Computed values

Within G0W0 from r2SCAN (with r2SCAN's spin-orbit coupling added), cubic Hg3Sb2Se6 (space group I-43m) is found to have a calculated direct bandgap Eg,dir (G0W0 with SOC) of 2.59 eV and a calculated Eg,dir − Eg (G0W0+SOC) of 0.00 eV. tetragonal Ca2CuH6 (space group I4/mmm) was studied in anisotropic Eliashberg theory in r2SCAN, where its superconducting transition temperature from anisotropic Eliashberg theory with the r2SCAN functional equals 16.4 K.